Calculated properties

Formula & Space group & Theory & Heat of formation [eV atom⁻¹] \\
\hline
Y3Ir2Ge3 & Cmcm & DFT-r2SCAN & -1.02 \\
NaAuF$_4$ (sodium tetrafluoroaurate(III)) & P4/mbm & DFT-PBEsol & -1.71 \\
KI2O5F & Pc & DFT-r2SCAN & -0.87 \\
orthorhombic caesium calcium iodide & - & r2SCAN+rVV10 & -1.84 \\
RbBiS$_2$ & R$\bar{3}$m & r2SCAN+rVV10 & -0.93 \\
YAuO$_3$ & Pnma & DFT-r2SCAN & -1.98 \\
LiScAu$_2$Sb$_2$ & P$\bar{4}$m2 & r2SCAN+rVV10 & -0.69 \\
RuRhSb2 & P21/m & r2SCAN+rVV10 & -0.39 \\